DFT results

At the r2SCAN level, a (001) slab of K$_2$TlVSe$_4$ in I-42m, no. 121 (thickness t = 7.6 Å) shows an IP of 5.69 eV. At the r2SCAN level, Ba3Ag4Sn2 in C2/m shows an electronic DOS in a window of about ±0.2 eV centered on the Fermi energy of 0.525 states/eV per atom, a Hill shear modulus of 12.04 GPa, a polycrystalline Young's modulus (Hill) of 32.63 GPa, a Voigt-Reuss-Hill Poisson ratio ν$_{VRH}$ of 0.355, an aggregate compressional wave velocity V$_P$ of 2.942 km s⁻¹ and a polycrystalline transverse sound velocity of 1.393 km s⁻¹. At the PBEsol level, a substitutional Br impurity at the O site (BrO) (site 3 of 3) in Sr$_2$SnO$_4$ in P4$_2$/ncm, no. 138 (substituted fraction x = 1/16) shows a substitutional energy of 3.70 eV. At the MACE-MPA-0 (machine-learned potential) level, a (100) slab of Co$_5$Pt$_2$ in C2/m, no. 12 (thickness t = 8.0 Å) shows a surface energy γ of 2.46 J/m².